Computed values

tetragonal copper zinc chloride Cu$_2$ZnCl$_4$ in P-42m by LDA (VWN) → electron effective mass 0.32 m_e
rhombohedral Ca-Pt-Ni compound Ca$_2$PtNi$_3$ in R-3m by r2SCAN-L → computed band gap E$_g$ 0.00 eV
tetragonal tin mercury zinc telluride SnHg$_2$ZnTe$_4$ in P-4m2 by DFT-LDA → V/N 33.7 Å^3/atom
tetragonal W-Ru-Al compound WRu$_3$Al$_2$ in P4/mmm by PET-OMat-S (machine-learned potential) (remark: without LO-TO splitting) → ω$_{max}$(Γ) 358 cm⁻¹
monoclinic SnPbF$_2$Br$_2$ in Pm by r2SCAN+rVV10 → highest zone-center phonon frequency of the computed cell 345.7 cm⁻¹, formation energy referenced to the P21/m phases of SnFBr and PbFBr 0.147 meV atom⁻¹
orthorhombic scandium vanadium nitride ScV$_2$N in Cmmm by r2SCAN+SOC → electronic density of states near the Fermi level (within about 0.2 eV) 0.837 states/eV per atom, average v$_F$ 2.571 10⁵ m/s
MgCdO2 in I-42d by MVS → electron effective mass 0.29 m_e
rhombohedral Au-Pd-Sn compound Au$_2$PdSn in R3m by HSE06 hybrid DFT → computed band gap E$_g$ 0.00 eV
tetragonal Al-La-Zn-In compound AlLaZnIn$_2$ in I4mm by SevenNet-0 (machine-learned potential) → V/N 23.8 Å^3/atom
tetragonal B$_2$NSb in I-42d by DSH → computed band gap E$_g$ 1.85 eV
hexagonal Mg-Ir-Cu-In compound Mg$_4$IrCuIn$_2$ in P-6m2 by r2SCAN+rVV10 → formation energy -0.23 eV per atom
trigonal Ga$_2$AlPAs$_2$ in P3m1, 8 GPa by ωB97X → computed band gap E$_g$ 6.20 eV